gas-phase dissociative electron attachment e⁻ + NbCl4(OSiMe3) → NbCl3(OSiMe3)⁻ + Cl
functional: PBE0-D3(BJ)//ωB97X-D3(BJ)
remark: not checked against measurements
thermochemical threshold Eth(0 K): 1.33 eV

MoCl5 adsorbed on hydroxylated monoclinic HfO2(001), with 7.6 bridging OH per nm², coverage 0.95 per nm², reacted: split into MoCl4 (on Hf and O) and Cl (on Hf), 1 Mo-Cl bond opened
functional: RPBE-D3//r²SCAN+rVV10
remark: not checked against measurements; other products may be lower
reaction energy for chemisorption from the gas, with reaction at the surface (negative = exothermic): -1.72 eV

V_O + F near the interface of a-Al₂O₃ on a-SiO₂, 0.5 Å from interface 2 on the amorphous Al₂O₃ side
functional: hybrid DFT (HSE06)
remark: one site in one model; includes a wider rearrangement of the stack; not checked against measurements
detachment energy of fluorine as a free atom, with the charge state staying at +1: 7.26 eV

substitutional B on the C site with added H near the SiO₂/4H-SiC{0001} interface, distance from interface 1 1.3 Å, within 4H-SiC, (0001) Si-face in contact with SiO₂
functional: hybrid DFT (HSE06)
remark: one site in one model; its depth differs with its charge
total spin magnetization in charge state +2: 0.00 Bohr magnetons

the aqueous cleavage of the Si-Si bond of SiH(SiH3)F-SiH3 (a cluster model of silicon) by OH⁻, 3 further explicit waters, etchant at 1 mol/L, associative path
functional: ωB97M-V/SMD//B3LYP-D4
remark: this method missed its lab check
Gibbs free energy barrier at 25 °C (largest rise from the reactants or any preceding minimum): 30.0 kJ/mol
log10 of the Eyring rate constant per bond (s⁻¹) at 25 °C and 1 M etchant: 7.5
base-10 logarithm of the second-order rate constant per bond in L/(mol·s) from the Eyring equation at 25 °C and infinite dilution: 7.5

Ru impurity at the Σ17 (410)/[001] symmetric tilt boundary of fcc Cu, solute in place of Cu, solute density per area 1.26 nm⁻²
functional: PBEsol + Landauer transport
remark: the same calculation in r2SCAN missed its lab check on pure metals' clean boundaries; what a magnetic solute adds depends strongly on the functional; the functionals differ on the solute's moment; may not be converged; its magnetic state is unsure
spin-up specific resistance: 0.605 fΩ m²
RA of the spin-down channel alone: 0.605 fΩ m²

h-boron nitride, O at the N position next to a vacant B site (O_N–Va_B), at the measured lattice, charge -1, C2v symmetry, atom: the defect's O, with 2 B as neighbours
functional: DFT (r2SCAN)
angle between two O–B bonds at the central oxygen atom: 127 deg

uncovered (111) face of silver, Cl atom (bonded to 3 Ag of the surface) of the adsorbed product of the step MoO2Cl2 → MoO2Cl* + Cl*, adsorption density 0.87 nm⁻²
functional: r²SCAN on r²SCAN+rVV10 geometries
remark: the product may have lower forms
ground-state Bader charge of Cl: -0.55 e
Bader charge on core-ionised Cl, counting the hole's positive charge: -0.01 e
Bader electrons gained by the adsorbate upon core-hole creation (overestimates the charge transfer): 0.54

W diffusion in bulk hcp Ru
functional: DFT-PBEsol
remark: the same calculation in r2SCAN missed its lab check
vacancy-mediated migration barrier of substitutional W on Ru sites, as an W–vacancy pair: 2.52 eV

the reaction RuCl2(CO)3* → RuCl(CO)3* + Cl* on Al-terminated RuAl(100) precovered with 13.0 H per nm², 1.07 nm² cell
functional: harmonic transition-state theory on r²SCAN+rVV10//rev-vdW-DF2
remark: the same calculation in rev-vdW-DF2 missed its lab check on clean surfaces' barriers; the layer rearranges into a higher form than its reference, and a lower one may exist; any barrier to entering the layer is left out; may be too fast, as any rise to the separated fragments isn't counted
log10(reaction probability per collision from the gas) at 300 °C, site blocking by the layer ignored: 0.0

rutile (titanium dioxide), Mn at the Ti position (Mn_Ti), charge 0, spin 3/2, about D2h symmetry, nucleus: O with 1 Mn at 1.93 Å and 2 Ti at 1.94 to 1.99 Å, 1.93 Å from the atom with the most spin, mean of 2 alike
functional: hybrid DFT (HSE06)
¹⁷O A_iso: 2.98 MHz
anisotropic ¹⁷O hyperfine coupling constant b (A∥ = a + 2b): 2.43 MHz
¹⁷O quadrupole coupling constant: -4.37 MHz
η: 0.50
Voronoi spin population of the atom: -0.009 electrons
l = 0 projected spin population in the atom's PAW sphere: -0.001 electrons

selenium-doped silicon (Fd-3m) with a substitutional dopant concentration of 7.7×10²⁰ cm⁻³ (1.56 at.%), neutral dopants in a periodic supercell, undoped r2SCAN lattice parameters, without SOC
functional: HSE06 on r²SCAN geometries
remark: not checked against measurements; its carriers are neither clearly free nor bound
calculated mean energy of the in-gap impurity band above the valence band maximum: 1.02 eV
calculated lower edge of the in-gap impurity band relative to the VBM: 0.59 eV
calculated top of the impurity band in the band gap, measured from the valence band maximum: 1.16 eV
electron occupancy of the impurity band in the bandgap: 100 %
degree of localisation on Se of the impurity band in the gap: 14 %
projection of the in-gap impurity band onto the atoms adjacent to Se: 36 %

Hf on Si's site near the interface of HfO2 on Si(001), 1.3 Å into the Si from interface 2, the lower (001) face of Si against HfO2, at a site bonded to 4 Si
functional: hybrid DFT (HSE06)
remark: one site in one model; a metastable level; includes a wider rearrangement of the stack; its depth differs with its charge; includes rebonding
ΔQ between the relaxed geometries of charge states +1 and 0: 32.5 amu^½ Å

3C-silicon carbide, Fe at the Si position (Fe_Si), 3C polytype, charge +1, spin 1/2, about D2d symmetry, nucleus: C with 4 Si at 1.88 to 1.89 Å, 3.62 Å from the atom with the most spin, mean of 4 alike
functional: r²SCAN on HSE06 geometries
remark: the ground state is unsure; may be spin-contaminated
Voronoi spin population of the atom: 0.003 electrons

In-Ga-O in the amorphous phase (In:Ga at. ratio 1:2), O atom (bonded to 1 In and 2 Ga; 3.25 Å from the defect) at interstitial H (charge -1; as a hydroxyl; nearest metals Ga at 2.5 Å, In at 2.6 Å, Ga at 2.8 Å, In at 2.9 Å and Ga at 2.9 Å)
functional: LAK on r²SCAN geometries
remark: such values missed their lab check; a learned potential made the glass; metals trap two of the electrons, and in HSE06 such forms are almost never as stable as charge +1; includes a lasting rearrangement of the glass
NQCC C_Q for ¹⁷O: 2.93 MHz

CH₃CHCH adsorbate on a Ni/Si-terminated NiSi(010) slab (bulk axes b < a < c)
functional: rev-vdW-DF2
remark: this method missed its lab check
formation energy relative to CH₄(g) and H₂(g): 1.84 eV